Cu2InBS4(102) surface (No. 82)
functional: r2SCAN
γ_surf: 0.5 J/m2

NaBiCd4O4(BO3)2(011) surface (No. 62)
functional: r2SCAN
remark: may be polar
γ_surf: 0.9 J/m2

Ni4Ga2Ge5(0001) surface (No. 166), treated as non-magnetic
functional: r2SCAN
γ_surf: 0.8 J/m2

CsLaTe2(0001) surface (No. 166)
functional: r2SCAN
remark: may be polar
γ_surf: 0.8 J/m2

Y2Pd6B (Fm-3m), (331) surface
functional: r2SCAN
γ_surf: 1.5 J/m2

V5Mn4Fe2 (P4/mmm), (100) surface
functional: r2SCAN
γ_surf: 2.4 J/m2

L12 HfPt3(211) surface (No. 221)
functional: r2SCAN
γ_surf: 2.3 J/m2

Hf(CN2)2 (P42/mnm), (001) surface
functional: r2SCAN
γ_surf: 0.4 J/m2

Zr2Au3Al4(021) surface (No. 64)
functional: r2SCAN
γ_surf: 1.6 J/m2

PtZn3(201) surface (No. 59)
functional: r2SCAN
γ_surf: 1.0 J/m2

Sr29La2O32(105) surface (No. 139)
functional: r2SCAN
γ_surf: 0.9 J/m2

GaCrO4(111) surface (No. 63)
functional: r2SCAN
remark: may be polar
γ_surf: 0.9 J/m2

MgCu3(01-15) surface (No. 160)
functional: r2SCAN
γ_surf: 1.4 J/m2

Lu6Mg5Ge5O24 (I-42d), (100) surface
functional: r2SCAN
remark: may be polar
γ_surf: 1.8 J/m2

PdGaSn(100) surface (No. 216)
functional: r2SCAN
γ_surf: 0.9 J/m2

In4TiO4 (I-4), (211) surface
functional: r2SCAN+rVV10
γ_surf: 0.4 J/m2

BaSr11Fe8O24(110) surface (No. 12)
functional: r2SCAN+U
γ_surf: 0.9 J/m2

NbV7F16 (Immm), (114) surface
functional: r2SCAN+U
γ_surf: 0.9 J/m2

Mg2Ni3Pt(011) surface (No. 63)
functional: r2SCAN
γ_surf: 1.6 J/m2

Mo3Te3I(10-11) surface (No. 148)
functional: r2SCAN
γ_surf: 0.2 J/m2

MnO (I-4m2), (301) surface
functional: r2SCAN
remark: may be polar
γ_surf: 1.2 J/m2

Sn2Nb2O7(100) surface (No. 15)
functional: r2SCAN+rVV10
γ_surf: 0.7 J/m2

spinel cadmium gallate(331) surface
functional: r2SCAN
remark: may be polar
γ_surf: 1.4 J/m2

LaNiC2 (lanthanum nickel carbide) (No. 38), (102) face, treated as non-magnetic
functional: r2SCAN
γ_surf: 1.2 J/m2